{"formula": "an isolated pair of neutral Te and Lu atoms", "case": "lowest electronic state found, classical scattering by the repulsive part of the potential, by centre-of-mass energy", "xc": "scalar-relativistic MP2", "remark": "not checked against measurements", "MTCS at 100 eV [Å²]": 5.64, "MTCS at 300 eV [Å²]": 3.60, "MTCS at 1000 eV [Å²]": 2.04}